Simulation summary

SiO$_2$(101) (α-cristobalite, 4.9 single silanols/nm²), reaction O-SiHCl2* + H → O-SiHCl* + HCl (ligand's removal by a hydrogen atom; following O-H* + SiHCl3 → O-SiHCl2* + HCl; the grafted Si is bonded to one O of the surface), calculated in a cell of 1.63 square nanometers by r²SCAN+rVV10 -> highest occupied level of the slab relative to the vacuum level after the reaction and removal of any gaseous product -5.74 eV, slab ε$_{LUMO}$ referenced to the vacuum level (after the step, any evolved gas removed) -3.24 eV, change in outward dipole moment per cell from the pre-reaction to the post-reaction surface (any gaseous product removed) -0.06 e Å
Si(111) surface with each topmost Si atom bonded to one H atom, etch step (*Si)3Si• + FNO(g) → (*Si)3SiF + NO(g) (the dangling bond taking F from FNO), computational cell spanning 1.15 nm² in the surface plane by r²SCAN+rVV10 (remark: its k-points omit Γ, so the gap may be too wide) -> vacuum-referenced highest occupied eigenvalue of the slab prior to the step -5.06 eV, LUMO level of the slab before the etch step (E$_{vac}$ = 0) -3.96 eV
a-Si$_3$N$_4$ surface model with 4.3 NH$_2$ sites and 4.3 NH sites per nm², etch step (*N)3Si(NH2) + HF(g) + H2O(g) → (*N)2SiF(NH2) + *NH + H2O(g) (HF breaking the Si-N back bond, with H2O as the proton's relay), Si center with Si-N distances of 1.73, 1.73, 1.79 and 1.79 Å before reaction, 1.79 Å bond cleaved, 1.16 nm² simulation cell by r²SCAN+rVV10 (remark: its edge-sharing tetrahedra may be unusually reactive; one patch of a glass that a learned potential made; one site of one small amorphous model; the surface is metastable, as it has a lower form) -> highest occupied energy level of the slab relative to vacuum after the reaction step and removal of any gaseous product -4.75 eV, position of the slab's lowest empty electronic level after the step and loss of any gaseous product (vacuum level set to zero) -0.94 eV, change in outward dipole moment per cell after the reaction step and removal of any gaseous product, relative to the surface before the step -0.14 e Å
bare a-Al$_2$O$_3$, inhibitor layer of aniline (bound by aniline → C6H6N* + H*), lateral cell area 1.11 nm², 0.9 molecules per square nanometre by r²SCAN+rVV10 (remark: one patch of a glass that a learned potential made) -> absolute energy of the slab's highest occupied level (vs. vacuum) -5.04 eV, LUMO energy of the slab relative to the vacuum level -2.82 eV
hydrogen-passivated Ge(100)-2×1 surface with one hydrogen atom on each dimer atom, etch step F2(g) → F (on a further Ge) + F (on the site's own Ge), with none of the surface's bonds parted (the first reaction of F2 near the Ge-Ge back bond of (*Ge)2GeF2; once the site has reacted with 1 HF), computational cell spanning 1.28 nm² in the surface plane by r²SCAN+rVV10 (remark: its k-points omit Γ, so the gap may be too wide) -> vacuum-referenced highest occupied eigenvalue of the slab prior to the step -5.26 eV, LUMO level of the slab before the etch step (E$_{vac}$ = 0) -3.79 eV
hydroxylated monoclinic HfO2(-111), with 2.3 terminal OH and 2.3 bridging OH per nm², reaction O-H* + AlMe2Cl → O-AlMeCl* + CH4 (first ligand exchange), 1.31 nm² cell by r²SCAN+rVV10 -> position of the slab's highest filled level on the vacuum scale prior to the reaction step -7.02 eV, vacuum-aligned lowest empty level of the slab before the surface reaction -2.18 eV, transition-state shift in the cell's outward dipole with respect to the surface before the reaction step -0.12 e Å
initially bare (10$\bar{1}$0) surface of wurtzite ZnO, with 8.9 nm⁻² O each replaced by 2 F, simulation cell with a 1.34 nm² cross-section parallel to the surface by r²SCAN+rVV10 -> E$_{HOMO}$ of the slab (vs. vacuum level) -7.70 eV, CBM of the slab vs. vacuum -6.31 eV
Si$_{0.5}$Ge$_{0.5}$(100)-(2×1), with one H on each dimer atom, after replacing 4.9 H per nm² by Cl, simulation cell with a 1.23 nm² cross-section parallel to the surface by HSE06//r²SCAN+rVV10 (remark: one random arrangement of the alloy; r2SCAN+rVV10 missed its lab check on level shifts) -> E$_{HOMO}$ of the slab (vs. vacuum level) -6.28 eV, CBM of the slab vs. vacuum -4.57 eV